Calculations on tetragonal Ti4Ta4SeS3 [I4mm, #107] with DFT (LDA) (remark: doubtful: it includes the strain energy of another functional's geometry) yield an energy relative to the composition-weighted average of TiTaSe and TiTaS in their P4/nmm forms of 4.021 meV per atom.